Compound	Symmetry	Case	Theory	Remark	Result
BaPtSn3	I4mm	-	GGA-PBEsol	-	average DOS within approximately ±0.4 eV of the Fermi level 0.335 states/eV per atom
(001) monoclinic Na6MgSn2 surface	C2/m, no. 12	9.2 Å slab	SOGGA	-	work function Φ 2.8 eV
tetragonal Rb2TeAt6	I4/m, no. 87	neutral At antisite on the Te site (At(Te)), cell size N_atoms = 36	TM	-	net magnetic moment of the simulation cell (spin only) 1 μ_B; maximum local spin moment 0.259 μ_B
TaW	Fd-3m	(110) surface, 9.1 Å film	r²SCAN	-	nearest-neighbor distance averaged over all atoms 2.715 angstrom; film thickness measured between the outermost atomic centers 6.882 angstrom; separation of the closest pair of atoms 2.687 angstrom
tetragonal TaSiTe	P4/nmm, no. 129	neutral Si vacancy (V(Si)), 24-atom simulation cell, with respect to the elemental phases	r²SCAN	doubtful: it includes the strain energy of another functional's geometry	defect formation energy 2.7 eV
cubic SiC2N4	Pn-3m, no. 224	-	HSE06+SOC	-	calculated largest energy gap near the Fermi level 5.589 eV; calculated energy gap between occupied and unoccupied states 5.589 eV
(100) orthorhombic Ca2LaIr surface	Pnma, no. 62	11.3 Å slab	SCAN+rVV10	-	average DOS within approximately ±0.2 eV of the Fermi level 0.999 states/eV per atom
monoclinic TiTaNb3C4	Cm, no. 8	-	HISS+SOC	-	average DOS within approximately ±0.4 eV of the Fermi level 0.266 states/eV per atom
Ba2Sr3Pd	Immm	-	rev-vdW-DF2	doubtful: it includes the strain energy of another functional's geometry	heat of formation -0.2 eV/atom
orthorhombic WTiC2	Pmm2, no. 25	neutral W vacancy (V(W)), cell size N_atoms = 32	r²SCAN	-	average DOS within approximately ±0.4 eV of the Fermi level 0.577 states/eV per atom
(100) orthorhombic Mn2PAs surface	Pmn2_1, no. 31	9.7 Å slab	GGA-PBEsol	-	average DOS within approximately ±0.2 eV of the Fermi level 0.572 states/eV per atom; DOS spin polarization near EF -25.21 %; maximum local spin moment 2.756 μ_B
(110) cubic TiPdZn2 surface	F-43m, no. 216	10.8 Å slab	DFT-LDA	-	average DOS within approximately ±0.2 eV of the Fermi level 0.672 states/eV per atom